First-principles data

| formula | symmetry | system | experiment | functional | remark | result |
|---|---|---|---|---|---|---|
| Ta4Nb4As3P5 | Pm | +1.6% uniaxial strain along [100], other dimensions held | - | PET-MAD-S 1.6 (machine-learned potential) | - | total energy per atom referenced to zero strain 3.826 meV per atom; stress along the uniaxial loading direction (positive for tension) 4.619 GPa |
| LiZnF3 | Pnma | - | - | PBEsol | doubtful | hole effective mass (harmonic mean over directions) 2.143 m_e |
| HfTiO4 | Pmmn | at 8 GPa | HfTiO4 (Pbcn) at ambient pressure: density 7.21 g/cm³ | PBEsol | - | lattice parameter a 3.420 Å; b 3.450 Å; cell length c 10.02 Å; crystallographic density Dx 8.157 g/cm³; avg. NN distance rNN 1.970 Å |
| InGaPAs | P3m1 | +0.5% biaxial strain in the (11-20) plane | - | PBEsol | - | lowest optical-branch frequency at the BZ center (negative for an imaginary mode) 52.58 1/cm |